Computed values

PET-OMat-S (machine-learned potential) gives CaLaPt4 (Immm) a GH of 29.89 GPa, a Hill-averaged Young's modulus of 81.42 GPa, a Poisson's ratio (Hill) of 0.362, a vL (polycrystal) of 3.419 km/s, a transverse sound velocity vt of the polycrystalline aggregate of 1.591 km/s and a θD^el of 189.0 K.
r2SCAN predicts that K2SeSnTe (P2_1/m) has an electron effective mass of 0.36 mₑ.
LDA predicts that As2W (P-6m2) has an atomic volume of 18.4 A^3/atom.
HSE06 gives Ba3CdO8Sn2 (Pm) a calculated band gap Eg of 3.38 eV.
HSE06 predicts that Al3N7Sc4 (R3m) has an atomic volume of 10.0 A^3/atom.
HSE06 predicts that AuBrCs2 (R3m) has a crystallographic density Dx of 4.483 g/cm^3, an average nearest-neighbor distance ⟨dNN⟩ of 3.687 Å, a lattice parameter a of 5.089 Å, a c-axis length of 26.88 Å and a mean distance d_avg of the 6 nearest atoms from the Br site of 3.685 Å.
PBEsol predicts that AsNbS (Immm) (+3% uniaxial strain along [001], other dimensions held) has an average nearest-neighbor distance ⟨dNN⟩ of 2.523 Å, a minimum first-shell coordination distance d_min of S of 2.569 Å and a first-shell S bond distance (max.) of 2.663 Å.
r2SCAN predicts that HfN2Zn (I-42d) (remark: doubtful) has an orientationally averaged effective hole mass (harmonic average) of 1.090 mₑ.
DD-r2SCANH predicts that zinc-blende MgO has a calculated band gap Eg of 7.28 eV. In experiments on MgO (rock salt, Fm-3m), the band gap is 7.7 eV.
PBEsol gives Ag2CdSe2Te2Ti (Fmm2) an atomic volume of 28.3 A^3/atom.
PBEsol predicts that MoW3O12 (P1) has a crystallographic density Dx of 6.413 g/cm^3, an average nearest-neighbor distance ⟨dNN⟩ of 1.786 Å, a lattice parameter a of 5.279 Å, a lattice parameter b of 5.336 Å, a c-axis length of 7.717 Å and an average distance from W to its 6 nearest neighbors of 1.925 Å.
r2SCAN predicts that InN3Sc2 (Immm) (+1.6% biaxial strain in the (010) plane, other dimensions held) has a total energy per atom referenced to zero strain of 7.997 meV per atom and a half-trace of the in-plane stress tensor (compression negative) of 6.880 GPa.
r2SCAN predicts that TaNbCo2Si2 (P-4m2) (+0.75% biaxial strain in the (001) plane) (remark: without LO-TO splitting) has a highest Γ-point phonon frequency of 386 cm^-1.
PBEsol predicts that CaMgS2 (P4/mmm) has a vL (polycrystal) of 6.971 km/s, a transverse sound velocity vt of the polycrystalline aggregate of 4.147 km/s and a θD^el of 502.7 K.
r2SCAN predicts that MgRuO4 (Pnc2) (remark: without LO-TO splitting) has a highest Γ-point phonon frequency of 720 cm^-1.
PBEsol gives CSi7 (R3m) a crystallographic density Dx of 2.473 g/cm^3, an average nearest-neighbor distance ⟨dNN⟩ of 2.179 Å, a lattice parameter a of 3.653 Å, a c-axis length of 36.36 Å and a mean distance d_avg of the 4 nearest atoms from the C site of 2.110 Å.
PBEsol predicts that MgTa2Ti (P4/mmm) has an atomic volume of 17.9 A^3/atom.
PET-OMAD-S (machine-learned potential) gives As3In7N3Sb (Imm2) (-2.4% uniaxial strain along [001]) a lowest zone-center optical phonon frequency (negative if imaginary) of 29.60 cm^-1.
PBEsol predicts that As2CsSb2Sr (Pm) has a lowest zone-center optical phonon frequency (negative if imaginary) of 32.54 cm^-1.
r2SCAN predicts that OV2 (P-3m1) has an atomic volume of 10.4 A^3/atom.
WC predicts that AlGa3O8Zn2 (R-3m) has an orientationally averaged effective hole mass (harmonic average) of 1.841 mₑ.
PBEsol gives BeSTeZn (Pm) an enthalpy of formation of -0.58 eV per atom.
PBEsol predicts that Al2Ga2P3As (P3m1) has an enthalpy of formation of -0.44 eV per atom.
rev-vdW-DF2 predicts that Al2In4N5Sb (P3m1) (remark: doubtful: it includes the strain energy of another functional's geometry) has an enthalpy of formation of -0.18 eV per atom.